Computed values

Crystal & Space group & Functional & Result \\
\hline
niobium oxide dibromide (NbOBr$_2$) & #5 & perturbation theory for the dielectric response (r²SCAN) & electronic permittivity behind the polarons 5.43 \\
Nb$_5$V$_8$ & #160 & DFT-PBE & density 7.18 g/cm³; energy above competing phases 45 meV/atom; cohesive energy 6.01 eV/atom; states at Fermi level 1.27 per eV per atom \\
IrAsS & #31 & DFT-HSE06 & computed least direct gap 2.32 eV \\
Ir2GaSi & Fm-3m & DFT-r2SCAN & volume 14 Å³ per atom \\